Calculated properties

The Sc–C complex (Sc_Hf–C_O) in monoclinic hafnium oxide (charge +1, spin 1, on the O site with 3 Hf at a mean 2.08 Å, about C1 symmetry, nucleus: O with 4 Hf at 2.11 to 2.26 Å, 2.56 Å from the atom with the most spin) was studied in HSE06 (remark: the ground state is unsure), where its ¹⁷O principal hyperfine coupling constant (smallest in magnitude) equals -5.39 MHz, its ¹⁷O A-tensor eigenvalue of intermediate magnitude equals -5.47 MHz, its oxygen-17 hyperfine interaction tensor eigenvalue farthest from zero equals -12.0 MHz and its core correction A1c to the ¹⁷O Fermi-contact hyperfine coupling equals 1.34 MHz.

Within HSE06, the vacancy–N complex (V_O–N_O) in theta-alumina (C2/m, No. 12) (charge 0, spin 1/2, on the O site with 3 Al at a mean 1.83 Å and the O site with 4 Al at a mean 1.93 Å, about Cs symmetry, nucleus: O with 3 Al at 1.75 to 1.87 Å, 3.41 Å from the atom with the most spin, mean of 2 alike) (remark: this charge is never the stable one) is found to have a ¹⁷O principal hyperfine coupling constant (smallest in magnitude) of -6.44 MHz, a ¹⁷O A-tensor eigenvalue of intermediate magnitude of -6.49 MHz, an oxygen-17 hyperfine interaction tensor eigenvalue farthest from zero of -12.4 MHz and a core correction A1c to the ¹⁷O Fermi-contact hyperfine coupling of 1.29 MHz.

Mn on Hf's site in HfZrO4 (Pc) (polar orthorhombic phase, Hf and Zr in alternate (001) planes, charge 0, spin 3/2, about C1 symmetry, nucleus: O with 1 Mn at 1.85 Å and 2 Zr at 2.06 to 2.23 Å, 1.85 Å from the atom with the most spin) was studied in HSE06, where its ¹⁷O principal hyperfine coupling constant (smallest in magnitude) equals -4.50 MHz, its ¹⁷O A-tensor eigenvalue of intermediate magnitude equals -6.96 MHz, its oxygen-17 hyperfine interaction tensor eigenvalue farthest from zero equals 9.73 MHz and its core correction A1c to the ¹⁷O Fermi-contact hyperfine coupling equals -1.07 MHz.

Within HSE06, the B–Al complex (B_Mg–Al_Mg) in rocksalt magnesium oxide (charge +1, spin 1/2, about Cs symmetry, nucleus: O with 1 B at 1.53 Å and 5 Mg at 2.09 to 2.39 Å, 1.53 Å from the atom with the most spin, mean of 2 alike) is found to have a ¹⁷O principal hyperfine coupling constant (smallest in magnitude) of -58.1 MHz, a ¹⁷O A-tensor eigenvalue of intermediate magnitude of -58.5 MHz, an oxygen-17 hyperfine interaction tensor eigenvalue farthest from zero of -77.0 MHz and a core correction A1c to the ¹⁷O Fermi-contact hyperfine coupling of 2.92 MHz.